First-principles data

With r2SCAN meta-GGA, we obtain for rhombohedral Nb-W-Pt-Cu compound Nb4W2PtCu (R-3m) a bulk modulus of 221 GPa.